Simulation summary

crystal	case	method	remark	E_TS(covered) − E_TS(clean), both relative to the gas phase [eV]
the reaction CH3CH2I* → CH2CH2I* + H* on Ru(0001) precovered with 1.3 cod per nm²	1.59 nm² cell, cod: 1,5-cyclooctadiene	rev-vdW-DF2	this method missed its lab check on clean surfaces' barriers; the saddle is mainly another motion than the bond's breaking; a reactant or product has no intact minimum; the clean surface's cell may differ in width; the clean surface's value is doubtful; further bonds break past the saddle	0.20